At the r2SCAN meta-GGA level, CaInBr3 in R3m (constrained to the CaInCl3 lattice) shows a second-order elastic constant C33 of 41.57 GPa, a second-order elastic constant C44 of 21.94 GPa, an isotropic Poisson ratio (VRH) of 0.367, a longitudinal wave velocity of the polycrystalline aggregate of 3.546 km s⁻¹, a transverse elastic wave velocity in the polycrystal of 1.626 km s⁻¹ and a Debye characteristic temperature from elastic data of 172.4 K.
At the r2SCAN meta-GGA level, Zr6O2N in P-31m shows a second-order elastic constant C33 of 319.1 GPa, a second-order elastic constant C44 of 92.64 GPa, an isotropic Poisson ratio (VRH) of 0.252, a longitudinal wave velocity of the polycrystalline aggregate of 6.746 km s⁻¹, a transverse elastic wave velocity in the polycrystal of 3.886 km s⁻¹ and a Debye characteristic temperature from elastic data of 507.7 K.